Calculated properties

According to DFT-HSE06, C on Si's site next to a vacancy of O in α-quartz SiO2 (P3221) (charge +1, spin 1/2, about C1 symmetry, nucleus: O with 2 Si at 1.61 to 1.62 Å, 1.62 Å from the atom with the most spin) (remark: this charge is never the stable one) has a net p spin on the atom (in its PAW sphere) of 0.057 electrons. At the DFT-HSE06 level, In on Hf's site next to a vacancy of O in monoclinic HfO2 (P21/c) (charge +2, spin 1/2, on the O site with 3 Hf at a mean 2.08 Å, about C1 symmetry, nucleus: O with 2 Hf at 2.03 to 2.16 Å and 1 In at 2.12 Å, 2.67 Å from the atom with the most spin) shows a net p spin on the atom (in its PAW sphere) of 0.054 electrons.